{"compound": "InScN2", "space_group": "Pmc21", "system": "(010) surface, 12.2 Å film", "method": "GGA-PBEsol", "surface energy [J/m2]": 1.37}
{"compound": "rhombohedral SrMgPd4Sn2", "space_group": "#166", "system": "(11-20) slab, t_film = 11.3 Å", "method": "rev-vdW-DF2", "remark": "doubtful: it includes the strain energy of another functional's geometry", "surface energy [J/m2]": 0.97}